Simulation summary

We ran r2SCAN+rVV10 on BaHfS3 (P6_3/mmc) and found that its total magnetic moment per atom is 0.00 μB per atom.